DFT results

1. Se1 Te1 Ti1 in P2/m: r2SCAN+rVV10 absorption cross section per unit volume of a small sphere in water from 400 to 700 nm 14 μm²/μm³, absorption cross section per unit volume of a small sphere in water from 700 to 1350 nm 6.0 μm²/μm³
2. Al1 Co1 Ni1 Zn1 in P4mm: r2SCAN (remark: With all its spins parallel, the crystal lies 43 meV per spin above this order in r2SCAN, which is far less than in the model. So its spins don't follow the model, and none of these values can be relied on) mean Co spin moment together with the spin it induces in its surroundings 0.60 μ_B
3. Ba4 Ge1 Pt3 in Pmm2: r2SCAN theoretical band gap in the presence of spin-orbit coupling 0.00 eV
4. Bi6O8F in R-3: r2SCAN unscreened Drude ħω_p 2.43 eV, lowest bare plasma energy over all polarisations 2.33 eV, lowest plasmon energy 1.31 eV, optical transparency window width ΔE above the plasmon 2.06 eV, solar absorptance of an opaque sample 78 %, T_lum (film thickness 10 nm) 86 %
5. SrNi2TeO6 in R3: HSE06 magnitude of the largest Ni magnetic moment within atomic spheres 1.72 μ_B
6. Cu1 I4 Ni1 in C2: r2SCAN+U+rVV10 theoretical minimum direct band gap 0.44 eV, theoretical band gap in the presence of spin-orbit coupling 0.09 eV
7. rruffite (Ca2Cu(AsO4)2·2H2O): r2SCAN+U local magnetic moment on Cu 0.75 μ_B
8. ScCoRuSi in F-43m: r2SCAN second-order elastic constant C11 383 GPa, second-order elastic constant C12 116 GPa, second-order elastic constant C44 98.7 GPa
9. Ag1 O6 Ta1 Te1 in P-31c: r2SCAN me* 0.65 m₀
10. Pd5 Pt1 Ti6 in Immm: r2SCAN (remark: metallic, and in good metals electrons carry most of the heat) K/μ 2.53, longitudinal speed of sound 5.37 km/s, shear wave velocity 2.73 km/s, mean sound velocity vm 3.06 km/s, θD 366 K, glass limit of κ_lat 0.97 W/m·K
11. Mg1 Pt2 Si2 Y1 in P-3m1: r2SCAN E_form -1.0 eV/atom
12. BaTe2 in C2/m: r2SCAN+rVV10 (remark: elastically unstable) mass density 5.43 g/cm3